α-cristobalite SiO2(101) with 4.9 single silanols per nm², etch step (*NH)(*O)2SiF + CH3F(g) → (*O)2SiF2···*NH(CH3) (CH3F adding across the Si-N back bond; NH in place of one of the site's O neighbours), 1.63 nm² cell / rev-vdW-DF2//r2SCAN+rVV10 (remark: r2SCAN+rVV10 missed its lab check on barriers) / forward activation barrier starting from the adsorbed reactant 2.42 eV / saddle-point energy relative to the separated reactants 2.12 eV / reverse activation energy 2.50 eV
a-HfO2 (6.7 OH/nm²), reaction O-H* + RuCp2 → O-Ru(C5H5)* + CpH (RuCp2 = bis(cyclopentadienyl)ruthenium), lateral cell area: 1.19 nm² / HSE06-D3(BJ)//r2SCAN+rVV10 (remark: r2SCAN+rVV10 missed its lab check on barriers; one patch of a glass that a learned potential made) / ETS − EIS, with the adsorbed state as initial state (IS) 2.42 eV / ΔE‡ relative to the separated reactants 1.17 eV
clean silicon (001) surface with a 2×1 reconstruction, reaction BH3(g) → BH2* + H* (dissociative adsorption) at neighbouring atoms of two dimers in one row (bare Ge and bare Ge), 2.36 nm² slab cell / r2SCAN+rVV10 (remark: this method missed its lab check on barriers; a higher saddle may lie on the way) / surface reaction barrier from the adsorbed reactant, E_act 1.05 eV / ΔETS with reactants at infinite separation as reference -0.82 eV / reverse activation energy 0.32 eV
Si(100)-(2×1), with one H on each dimer atom, etch step (*Si)2(*SiH)SiH + Cl2(g) → (*Si)2SiHCl + *SiHCl (Cl2 breaking the Si-Si dimer bond), 1.18 nm² cell / rev-vdW-DF2//r2SCAN+rVV10 (remark: r2SCAN+rVV10 missed its lab check on barriers; a lower path may exist) / forward activation barrier starting from the adsorbed reactant 0.18 eV / saddle-point energy relative to the separated reactants -0.02 eV / reverse activation energy 3.22 eV / overall energy barrier (largest energy rise from any state to any later state) 0.18 eV
clean silicon (001) surface with a 2×1 reconstruction, reaction PH3(g) → PH2* + H* (dissociative adsorption; PH2 goes to the Si atom and H to the C atom) at the two atoms of one dimer (bare Si and bare C), 2.36 nm² slab cell / r2SCAN+rVV10 (remark: this method missed its lab check on barriers; the adsorbed state is at another site) / surface reaction barrier from the adsorbed reactant, E_act 1.01 eV
clean (0001) surface of ruthenium, reaction C2H3O2* + H2 → AcOH + H* at a full inhibitor layer of acetic acid (bound by AcOH → C2H3O2* + ½ H2; 7.6 per nm²), lateral cell area: 1.57 nm² / r2SCAN+rVV10 (remark: this method missed its lab check on layers' densities and losses; includes a rearrangement of the surface) / ETS − EIS, with the adsorbed state as initial state (IS) 1.45 eV
vitreous CaMgSi2O6, reaction Si-O + H2O → Si-OH + H-O of one molecule with one Si-O bond, single site picked for low TS energy, d(Si–O) = 1.61 Å, attacked Si coordination 4 O, leaving O coordination 1 Si + 3 Ca, angles to the bond at that O = 94°, 105°, 136° / rev-vdW-DF2 on r2SCAN+rVV10 geometries (remark: barely checked against measurements; a learned potential made the glass; other bonds change too; probably about 0.2 eV too low, to judge by coupled cluster on molecules; the search is unsure in glasses with a metal; the highest of 2 saddles; includes the molecule's move from another atom, where it may react more easily; the attacked bond doesn't fully break) / activation energy relative to the molecule's lowest-energy state next to the bond 0.92 eV
amorphous ZrSiO4, reaction Si-O + H2O → Si-OH + H-O of one molecule with one Si-O bond, at the bond with the lowest transition state found / PBE0-D3(BJ) on r2SCAN+rVV10 geometries (remark: barely checked against measurements; a learned potential made the glass; probably about 0.2 eV too low, to judge by coupled cluster on molecules; the search is unsure in glasses with a metal; includes the molecule's move from another atom, where it may react more easily) / activation energy relative to the molecule's lowest-energy state next to the bond 0.68 eV
bare TiN(100), reaction Ru(PhEt)(Et-chd) → Ru(PhEt)* + Et-chd* (Ru(PhEt)(Et-chd) = (1-ethyl-1,4-cyclohexadiene)(ethylbenzene)ruthenium) at a full inhibitor layer of pyridine (bound by pyridine → C5H4N* + ½ H2; 4.5 per nm²), 1.78 nm² cell / optB88-vdW//r2SCAN+rVV10 (remark: not checked against measurements; a structure isn't fully relaxed; a surface atom is drawn up, over an unknown barrier; from a constrained structure, not a true saddle; its electronic state is in doubt) / ETS − EIS, with the adsorbed state as initial state (IS) 6.96 eV
beta-Si3N4 (0001) with 6.0 OH and 6.0 NH groups per nm², reaction O-H* + Mo(NMe2)4 → O-Mo(NMe2)3* + HNMe2 (Mo(NMe2)4 = tetrakis(dimethylamido)molybdenum), lateral cell area: 1.50 nm² / ωB97M-V//r2SCAN+rVV10 (remark: r2SCAN+rVV10 missed its lab check on barriers; from a constrained structure, not a true saddle; the slab has a lower form) / ETS − EIS, with the adsorbed state as initial state (IS) 0.49 eV / ΔE‡ relative to the separated reactants -0.38 eV
β-ZrF4(-111), ligand transfer F* + SiCl4 → Cl* + SiFCl3, which hands Cl to a top Zr atom (originally bonded to 6 F), 1.80 nm² cell / r2SCAN+rVV10 (remark: this method missed its lab check on barriers) / forward activation barrier starting from the adsorbed reactant 0.97 eV / saddle-point energy relative to the separated reactants 0.42 eV / ETS − E_products(ads) 1.10 eV / overall barrier including desorption (largest rise from any state to a later one) 0.97 eV
B- and P-doped silica glass with B:P:Si = 3:2:14 (simulated as Si28B6P4O75), reaction P-O + NH3 → P-NH2 + H-O of one molecule with one P-O bond, averaged over 3 representative bonds / PBE0-D3(BJ) on r2SCAN+rVV10 geometries (remark: barely checked against measurements; the glass is a bond-switching model; probably about 0.2 eV too low, to judge by coupled cluster on molecules; at some sites a higher saddle may lie on the way; at some sites the H passes by way of another atom; at some sites it includes the molecule's move from another atom, where it may react more easily) / activation energy relative to the molecule's lowest-energy state next to the bond 2.13 eV
clean (111) surface of copper, reaction Ta(NMe2)5 → Ta(NMe2)4* + NMe2* (Ta(NMe2)5 = pentakis(dimethylamido)tantalum), lateral cell area: 0.88 nm² / rev-vdW-DF2//r2SCAN+rVV10 (remark: r2SCAN+rVV10 missed its lab check on barriers; crowded by its periodic images) / ETS − EIS, with the adsorbed state as initial state (IS) 1.39 eV / ΔE‡ relative to the separated reactants 0.36 eV
fluorinated β-Ga2O3(010) with 11.6 F/nm², ligand transfer F* + HCl → Cl* + HF, which hands Cl to a top Ga atom (originally bonded to 3 F and 2 O), lateral cell area of 1.37 nm² / ωB97M-V//r2SCAN+rVV10 (remark: r2SCAN+rVV10 missed its lab check on barriers; a higher saddle may lie on the way; the saddle covers only a later part of the step; the saddle may be that of another motion; the surface is metastable, as it has a lower form) / energy barrier from the start of the reaction path 0.00 eV / saddle-point energy relative to the separated reactants -0.66 eV / overall barrier including desorption (largest rise from any state to a later one) 1.02 eV
GaAs(110), with one OH on each top Ga and one H on each top As, etch step *Ga + *OH + HBr(g) → *Ga-Br + H2O(g) (HBr turning OH into H2O), lateral cell area of 1.35 nm² / ωB97M-V//r2SCAN+rVV10 (remark: not checked against measurements; a higher saddle may lie on the way; the saddle covers only a later part of the step; the surface is metastable, as it has a lower form) / energy barrier from the start of the reaction path -0.01 eV / saddle-point energy relative to the separated reactants -0.88 eV / overall barrier including desorption (largest rise from any state to a later one) 0.41 eV
clean (111) surface of platinum, reaction Mo(PhEt)2 → C16H19Mo* + H* (by C-H scission; Mo(PhEt)2 = bis(ethylbenzene)molybdenum), lateral cell area: 1.07 nm² / optB88-vdW//r2SCAN+rVV10 (remark: r2SCAN+rVV10 missed its lab check on barriers; crowded by its periodic images; the adsorbed molecule has a nearly broken bond) / ETS − EIS, with the adsorbed state as initial state (IS) 1.03 eV